DFT results

At the DFT-r2SCAN level, a Ga atom (bonded to 4 O at 1.82 to 1.88 Å) (the lower in coupling of 2 such) in a-InGaZnO4 at a low density of 5.24 g/cm³ (sample 7, generated by quenching, no defect introduced) (remark: such values missed their lab check; a learned potential made the glass) shows a C_Q(⁷¹Ga) of -12.4 MHz and a quadrupolar asymmetry of 0.80.